First-principles data

* amorphous In-Ga-Zn oxide (In:Ga:Zn = 4:2:3), In atom (bonded to 5 O; to 6 O without the defect; 2.30 Å from the defect) at an O vacancy holding one H (charge +1; as H on metal; the missing O was bonded to 2 In and 1 Ga; nearest metals Ga at 1.7 Å, In at 2.2 Å, In at 2.3 Å, Zn at 2.7 Å and Zn at 3.5 Å): LAK on r2SCAN geometries (remark: such values missed their lab check, which had only other elements; a learned potential made the glass) ¹¹⁵In C_Q 214 MHz
* vacuum-separated Hf₀.₅Zr₀.₅O₂ (010) slab containing 6 cation layers and constructed from the monoclinic structure (space group P21/c), Hf and Zr on alternate atomic planes, top and bottom surfaces each with 1 × (2 Cl in place of one O) per 27 Å² cell: r2SCAN+rVV10 (remark: not checked against measurements) average bond length d_avg of Cl coordinated to 2 metal atoms at the surface with higher E_vac 2.57 Å, average net Bader charge of Cl with 2 cation neighbors at the face with the higher E_vac -0.64 e, average bond length d_avg of O coordinated to 2 metal atoms at the surface with higher E_vac 1.93 Å, average net Bader charge of O with 2 cation neighbors at the face with the higher E_vac -1.15 e, average bond length d_avg of O coordinated to 3 metal atoms at the surface with higher E_vac 2.08 Å, average net Bader charge of O with 3 cation neighbors at the face with the higher E_vac -1.31 e
* Ni2In3 in P-3m1: PBEsol + Boltzmann transport (remark: the same calculation in r2SCAN missed its lab check) electron-phonon resistivity at 373 K along [100] 8.18 μΩ·cm, phonon-limited electrical resistivity along c at 373 K 11.9 μΩ·cm, directionally averaged electron-phonon resistivity at 373 K 9.14 μΩ·cm
* vacancy-compensated Sc-doped Hf₀.₅Zr₀.₅O₂ in the antipolar Pbca structure, 18.8% Sc on cation sites, 4.69% V_O on O sites, fully relaxed Hf₁₃Zr₁₃Sc₆O₆₁ supercell, one special quasi-random structure: r2SCAN+rVV10 average Bader charge of Sc 2.13 e, average Bader charge of Hf 2.72 e, average Bader charge of Zr 2.69 e, average Bader charge of O -1.36 e
* Ta(HBr)(NH)Br₂* → Ta(NH)Br₂* + HBr* on the N-terminated ε-TaN(101̄1) surface: r2SCAN+rVV10//rev-vdW-DF2 (remark: the same calculation in rev-vdW-DF2 missed its lab check) barrier height from the adsorbed reactant to the transition state 0.46 eV
* ZnInGaO₄ in R3m, #160, P dopant on an In site, dopant-favourable growth limit, (Δμ_P, Δμ_In) = (-1.35, -0.02) eV with respect to the elements: r2SCAN with HSE06 band edges (remark: not checked against measurements) defect formation energy of the +2 charge state for E_F at the valence band edge -1.92 eV, defect formation energy E^f for a mid-gap Fermi level 1.11 eV
* a 2-atom Ag cluster on bare TiN(100), unreacted with the surface: GGA-PBEsol (remark: the same calculation in r2SCAN+rVV10 missed its lab check) energy of the heaped or upright form less the flat-lying form 0.17 eV
* gas-phase dissociative ionization e⁻ + SiMe2Br2 → SiMe2Br + Br⁺ + 2 e⁻: ωB97M-V//ωB97X-D3(BJ) (remark: not checked against measurements) thermochemical threshold at 0 K 15.87 eV
* clean Ru(0001), C atom (bonded to 3 H and Si; one of 3 alike) of intact adsorbed SiMe3(OMe), coverage = 0.99/nm2: r2SCAN ΔSCF on r2SCAN+rVV10 geometries (remark: not checked against measurements) initial-state part of the C 1s shift (relative to C bonded to 3 H and Si in gaseous SiMe3(OMe), after adding the adsorbate-free surface's work function) 1.69 eV
* gas-phase dissociative ionization e⁻ + SnCl3(SMe) → SnCl3⁺ + SMe + 2 e⁻: B2GP-PLYP-D3(BJ)//ωB97X-D3(BJ) (remark: not checked against measurements) thermochemical threshold at 0 K 11.43 eV
* a-SiO₂ with a low mass density, one CO2 molecule: transition-state theory on r2SCAN+rVV10 (remark: not checked against measurements; the glass is a bond-switching model; may hold only below about 10^4 Pa; uncertain by an order of magnitude or more; a real film may be far more permeable; in some cells what the saddle joins is unconfirmed, or a lower path may be missing, or the top is approximate, as no saddle converged, or one of the path's saddles is unconfirmed, so the barrier may be too low) log10 P (P in mol m⁻¹ s⁻¹ Pa⁻¹, dilute gas, 25 °C, median of 5 cells) -11.0
* unsupported 3-cation-layer ZrO₂ (210) slab cleaved from the antipolar Pbca phase, pristine surface, indexed using lattice parameters 10.1, 5.3 and 5.1 Å: r2SCAN+rVV10 (remark: not checked against measurements; it may have no barrier to the lower form; only metastable) avg. O bond length (O CN = 2, lower-E_vac side) 2.01 Å, avg. O Bader charge (bound to 2 cations, lower-E_vac face) -1.25 e, avg. O bond length (O CN = 3, lower-E_vac side) 2.12 Å, avg. O Bader charge (bound to 3 cations, lower-E_vac face) -1.32 e
* the reaction Ni(CO)4* → Ni(CO)3* + CO* on Si-terminated NiSi2(111): rev-vdW-DF2 (remark: this method missed its lab check) barrier height from the adsorbed reactant to the transition state 0.44 eV, transition-state energy referenced to the vapor-phase reactant 0.07 eV
* β-Si₃N₄, H–O defect pair (Hᵢ–Oᵢ), spin-polarized, total moment 1 μB at charge state 0 and 0 μB at charge state -1, not the lowest-energy structure but a metastable one at charge state -1: DD-r2SCAN (remark: one charge is never the lowest (negative U); such values missed their lab check) photon energy of vertical emission on electron capture at charge 0, if radiative 3.42 eV, vertical optical transition energy for electron ionization at q = -1 6.38 eV, E_em for hole capture at q = -1 (vertical, if radiative) 0.57 eV, vertical optical ionization energy, hole to the valence band, initial charge state 0 3.53 eV
* gas-phase reaction Sn(NEtMe)4 + HF → SnF(NEtMe)3 + HNEtMe: ωB97M(2)//PBE0-D3(BJ) (remark: not checked against measurements; the reactants first form a complex; the barrier from the reactants' complex may be much higher) single-step enthalpy barrier at 298 K from separated reactants -53.7 kJ mol⁻¹
* gas-phase reaction Y(SiH3)3 → Y(SiH3)2 + SiH3: ωB97M-V//PBE0-D3(BJ) (remark: not checked against measurements) bond dissociation enthalpy, ΔH_298 239.7 kJ mol⁻¹, ΔG_rxn at 298 K and 1 bar 203 kJ mol⁻¹, ΔG_rxn at 500 K and 1 bar 175 kJ mol⁻¹, ΔG_rxn at 700 K and 1 bar 149 kJ mol⁻¹
* amorphous In-Ga-Zn oxide (In:Ga:Zn = 3:1:2), In atom (bonded to 5 O; 3.38 Å from the defect) at an O vacancy holding one H (charge +1; as H on metal; the missing O was bonded to 2 In, 1 Ga and 1 Zn; nearest metals Zn at 2.0 Å, In at 2.1 Å, Ga at 2.3 Å, In at 2.5 Å and Zn at 3.2 Å): r²SCAN (remark: not checked against measurements; a learned potential made the glass; without the cell's charged background, about 0.2 eV higher per unit of positive charge; with the core hole its sign may differ) ΔE_B(In 1s, initial state) with respect to the pristine-film In average 0.05 eV, initial-state indium 1s core-electron binding energy minus that of the same atom without the defect 0.07 eV
* Cu(100)-supported Ag2 cluster, lowest-energy structure found, unreacted with the surface: RPBE (remark: the same calculation in r2SCAN+rVV10 missed its lab check) binding energy per atom relative to isolated adatoms (positive = bound) 0.08 eV, single-atom removal energy, referenced to an isolated adatom on the surface 0.15 eV, formation energy per atom with respect to bulk metal 0.05 eV, mean adsorption energy per atom relative to free atoms (positive = exothermic) 1.97 eV
* crystalline ZrF₄ in C2/c, etch reaction ZrF4(s) + 3 HCl(g) → ZrFCl3(g) + 3 HF(g): rev-vdW-DF2//r2SCAN+rVV10 (remark: only r2SCAN+rVV10 has a lab check's verdict) ΔE_rxn per atom removed (overall reaction) 2.57 eV
* gaseous Mn(CO)2⁺, quintet, cation of: dicarbonylmanganese: ωB97X-D3(BJ) manganese–carbon distance (centre to ligand) 2.049 Å, ∠C–Mn–C 180 degrees
* two-atom system of uncharged As and Nb in free space, most stable electronic state found within the spin-unrestricted approach: scalar-relativistic MP2 (remark: unlike r2SCAN's) difference between the numbers of majority- and minority-spin electrons at 1.1 Å 0.00, difference between the numbers of majority- and minority-spin electrons at 1.2 Å 0.00, difference between the numbers of majority- and minority-spin electrons at 1.8 Å 0.00, difference between the numbers of majority- and minority-spin electrons at 2 Å 0.00, difference between the numbers of majority- and minority-spin electrons at 2.2 Å 0.00
* tetragonal (P42/nmc) HfO2 with Si on 18.8% of the cation sites, stress-free, one quasi-random Hf26Si6O64 cell: LDA (remark: not checked against measurements; the tetragonal cell is distorted, and is tetragonal only on average) pseudocubic lattice parameter, shortest axis 4.925 Å, intermediate pseudocubic lattice constant 4.953 Å, largest pseudocubic lattice parameter 5.137 Å
* TiSi₂ in Fddd, #70, suspended 0.47 nm diameter [100]-oriented nanowire, a < b < c setting, 6 atoms per wire unit cell, composition Ti₂Si₄, T = 300 K, transport along the wire axis: PBEsol on rescaled r2SCAN geometries (remark: not checked against measurements; partly reconstructed from the ideal cut; another spin state competes) ballistic Landauer conductance at μ − E_F = -0.2 eV 0.632 G₀, ballistic Landauer conductance at μ − E_F = -0.1 eV 1.18 G₀, ballistic Landauer conductance at μ − E_F = +0.1 eV 1.10 G₀, ballistic Landauer conductance at μ − E_F = +0.2 eV 1.66 G₀
* the gas-phase reaction Ge(NEtMe)4 + HF → GeF(NEtMe)3 + HNEtMe: PBE0-D3(BJ) (remark: not checked against measurements) ΔH_298K for the reaction -54.5 kJ mol⁻¹, ΔS of reaction at T = 298 K and p = 1 bar 70 J/(mol K)
* wurtzite AlN in P63mc, N on Al's site, charge -2, spin 1, about Cs symmetry, nucleus: N with 1 N at 1.33 Å, part of the defect and with the most spin: DD-PBE0 on HSE06 geometries ¹⁴N isotropic hyperfine coupling constant 25.1 MHz, axial part b of the ¹⁴N hyperfine interaction (A∥ = a_iso + 2b) -19.4 MHz, ¹⁴N NQCC 0.74 MHz, net spin within the atom's Voronoi cell 1.359 electrons
* ligand-exchange pathway from WCl₅ + SiH(CH₃)₃ to WHCl₄ + SiCl(CH₃)₃ in the gas phase: transition-state theory with Eckart tunneling on PW6B95-D3(BJ)//ωB97X-D3(BJ) (remark: not checked against measurements; strong spin-orbit coupling is left out) log10 of the high-pressure-limit rate constant (cm³ molecule⁻¹ s⁻¹) at 100 °C -18.0, log10 of the high-pressure-limit rate constant (cm³ molecule⁻¹ s⁻¹) at 200 °C -17.3, log10 of the high-pressure-limit rate constant (cm³ molecule⁻¹ s⁻¹) at 300 °C -16.9, log10 of the high-pressure-limit rate constant (cm³ molecule⁻¹ s⁻¹) at 400 °C -16.5
* gas-phase dissociation GaEt3 → GaEt2 + C2H5: PBE0-D3(BJ)//ωB97X-D3(BJ) (remark: not checked against measurements) bond dissociation energy D_0 2.85 eV
* gas-phase dissociative electron attachment e⁻ + Sn(OH)(dmap) → Sn(OH) + dmap⁻, dmap: 1-dimethylamino-2-propoxo: PBE0-D3(BJ)//ωB97X-D3(BJ) (remark: not checked against measurements) thermochemical threshold at 0 K 2.32 eV
* clean W(110), reaction Hf(OtBu)4 → Hf(OtBu)3* + OtBu* (Hf(OtBu)4 = tetrakis(tert-butoxo)hafnium) at a full inhibitor layer of ethanol (bound by EtOH → C2H5O* + ½ H2; 6.7 per nm²), 1.48 nm² slab cell, gas phase at 10 Pa: transition-state theory on optB88-vdW//r2SCAN+rVV10 (remark: not checked against measurements; from a constrained structure, not a true saddle; the final products' energy is unknown; with estimated vibrations) base-10 logarithm of the per-site net rate in s⁻¹ at 150 °C, assuming no competing reactions -79.7, base-10 logarithm of the per-site net rate in s⁻¹ at 250 °C, assuming no competing reactions -65.9, base-10 logarithm of the per-site net rate in s⁻¹ at 350 °C, assuming no competing reactions -56.5
* Σ77 (645)[11-2] symmetric tilt grain boundary in fcc Rh: r²SCAN shortest Rh–Rh interatomic distance 2.45 Å
* diffusion of the Ru vacancy in bulk RuAl: r²SCAN (remark: this method missed its lab check) activation energy for migration 2.11 eV
* sinoite (Si₂N₂O), B–vacancy defect pair (B_Si–Va_N), charge -1, spin 1/2, about C1 symmetry, nucleus: O with 2 Si at 1.61 to 1.65 Å, 4.71 Å from the atom with the most spin: HSE (remark: this charge is never the stable one) principal component of A(¹⁷O) with the smallest absolute value -32.3 MHz, ¹⁷O A-tensor eigenvalue of intermediate magnitude -33.2 MHz, ¹⁷O principal hyperfine coupling constant (largest in magnitude) -48.2 MHz, core-polarisation term of the isotropic ¹⁷O HFCC 3.34 MHz